Simulation summary

Calculations on the orthorhombic PdNaKSe2 (110) surface (Cmc2_1) (7.1 Å film) with r²SCAN yield an ionization potential of 3.82 eV.
Calculations on the (110) surface of BaCoTaO5 (C2/c) (10.6 Å film) with HSE06 yield an ionization potential of 5.76 eV.
With HISS, we obtain for the (100) surface of GaAl4As2Sb3 (I-4m2) (6.3 Å film) an ionization potential of 5.47 eV.
Calculations on the monoclinic MgBa2B2S6 (100) surface (C2/m) (14.9 Å film) with PBEsol yield an ionization potential of 4.24 eV.
Calculations on a sheet of In2Ga4Te5Se with r²SCAN (remark: doubtful) yield an ionization potential of 5.34 eV.
Calculations on the (110) surface of TiVO4 (C2221) (13.8 Å film) with HSEsol yield an ionization potential of 5.95 eV.
Calculations on the orthorhombic GaVO3 (110) surface (Cmcm) (9.0 Å film) with BEEF-vdW (remark: not the ground state) yield an ionization potential of 4.96 eV.
Calculations on the (001) surface of Sr3SiO (Pnma) (7.0 Å film) with HSE06 yield an ionization potential of 2.10 eV.
With PBEsol, we obtain for the (100) surface of KLiS (P4/nmm) (17.1 Å film) an ionization potential of 4.15 eV.
With HSE06, we obtain for the tetragonal CdSiN2 (110) surface (I-42d) (10.1 Å film) an ionization potential of 6.19 eV.
Calculations on the (001) surface of LaVO4 (I41/a) (14.8 Å film) with HISS yield an ionization potential of 8.49 eV.
Calculations on the (11-20) surface of LiRaFeF6 (P312) (8.0 Å film) with PBEsol yield an ionization potential of 6.43 eV.